Computed values

crystal & symmetry & case & functional & remark & result & measured \\
\hline
triclinic SnGe & P$\bar{1}$, triclinic & neutral missing Ge atom (site 3 of 3), 24-atom cell & r2SCAN & - & mean radial shift ⟨Δr⟩ of the defect's first neighbours (negative if inward) -0.185 angstrom; largest displacement of a host atom 0.451 angstrom & - \\
rhombohedral PtNi$_{2}$Si$_{3}$ & R3m, rhombohedral & - & HSE06 & - & density of states within about 0.2 eV of the Fermi energy 0.332 states/eV per atom & - \\
trigonal Nb$_{2}$W$_{3}$Si$_{3}$C$_{8}$ & P3m1, trigonal & - & HISS+SOC & - & density of states within about 0.4 eV of the Fermi energy 0.313 states/eV per atom & - \\
pyrochlore Ca$_{2}$Ta$_{2}$O$_{7}$ & - & Pd substituting for Ca, 1 in 8 & r2SCAN & doubtful & calculated widest DOS gap near the Fermi level E$_{F}$ 1.175 eV & - \\
trigonal BeZn$_{3}$Te$_{4}$ & P3m1, trigonal & Cl substituting for Te (site 3 of 4), 1 in 16 & PBEsol & doubtful: the moment doesn't fit the electron count, so bands are partly filled on this k-mesh & total magnetization of the cell 0.557 μ_B; maximum spin magnetic moment on a single atom 0.046 μ_B & - \\
orthorhombic TiMo$_{11}$(010) surface & Cmmm, orthorhombic & 19.9 Å film & MACE-MPA-0 (machine-learned potential) & - & surface energy per unit area 2.84 J/m^2 & - \\
cubic Mn$_{3}$Rh(111) surface & Pm$\bar{3}$m, cubic & 8.2 Å film & r2SCAN & - & calculated band gap 0.00 eV & - \\
orthorhombic Ta$_{2}$Ge & Pnma, orthorhombic & - & HISS & - & density of states within about 0.4 eV of the Fermi energy 0.261 states/eV per atom & - \\
HfNbTi3C5 & I4mm & - & r²SCAN+D3(BJ) & - & density of states within about 0.4 eV of the Fermi energy 0.209 states/eV per atom & - \\
cubic Nb$_{6}$CoRh & Pm$\bar{3}$, cubic & - & HSE06 & - & V/N 16.3 Å³ per atom & - \\
orthorhombic Ca$_{2}$Pt$_{2}$Cd(010) surface & Immm, orthorhombic & 11.6 Å film & r2SCAN & - & density of states within about 0.2 eV of the Fermi energy 0.346 states/eV per atom & - \\
hexagonal Hf$_{2}$Zr$_{3}$Sb$_{3}$ & P6$_{3}$/mcm, hexagonal & neutral Sb-on-Zr antisite, 32-atom cell & HSE06 & - & density of states within about 0.4 eV of the Fermi energy 0.483 states/eV per atom & - \\
monoclinic Sb$_{4}$Se$_{3}$Te$_{3}$ & Cm, monoclinic & atomically thin sheet, 2 layers & r²SCAN+rVV10 & - & calculated band gap 0.46 eV & bulk Sb2Se1.5Te1.5 (alloy): optical gap 0.09 eV (optical properties) \\
Pd2In3 & P-3m1 & Nb substituting for Pd, 16.7% Nb & r²SCAN-L & - & density of states within about 0.4 eV of the Fermi energy 0.457 states/eV per atom & - \\
rhombohedral Ti$_{8}$C$_{5}$ & R$\bar{3}$m, rhombohedral & - & BEEF-vdW & - & density of states within about 0.4 eV of the Fermi energy 0.525 states/eV per atom & - \\
Cs3Li3As2 & R-3m & neutral Cs vacancy (18-fold site), 32-atom cell, from the pure elements & PBEsol & - & ΔE$_{f}$ 1.63 eV & - \\